With LAK on r2SCAN geometries, we obtain for a Zn atom (neighbours O at 1.95, 1.96 and 2.07 Å; nearest metal Ga at 2.96 Å; 2.04 Å from the defect) with the most spin in its sphere at an O vacancy (charge +1; the missing O was bonded to 1 In and 2 Zn; nearest metals Zn at 1.9 Å, Zn at 2.0 Å, In at 2.7 Å, Ga at 3.6 Å and Zn at 3.6 Å) in amorphous phase of InGaZnO4 (270 K/ps quench) (remark: a learned potential made the glass; this form is never the stable one in HSE06) a s contribution to the local spin moment in the PAW sphere of 0.063 electrons, an atomic p spin population (PAW sphere) of 0.046 electrons and a d spin density integrated over the atom's PAW sphere of 0.003 electrons. With LAK on r2SCAN geometries, we obtain for an O atom (neighbours Ga at 1.89 Å (which has 3 O), Ga at 1.92 Å (4 O), Ga at 1.92 Å (4 O); 2.55 Å from the defect) at an O vacancy (charge +1; the missing O was bonded to 2 Ga and 1 Zn; nearest metals Ga at 1.4 Å, Ga at 1.8 Å, Zn at 2.6 Å, Ga at 3.5 Å and Zn at 3.6 Å) in amorphous Ga-Zn oxide (Ga:Zn = 2:1) (remark: a learned potential made the glass; this form is never the stable one in HSE06) a s contribution to the local spin moment in the PAW sphere of 0.006 electrons and an atomic p spin population (PAW sphere) of 0.063 electrons.